WV2SnS8 in P2/m | LDA | density of states within about 0.4 eV of the Fermi level: 0.673 states/eV per atom | spin polarisation near the Fermi level: 25.69 % | largest spin moment on one atom: 1.006 μB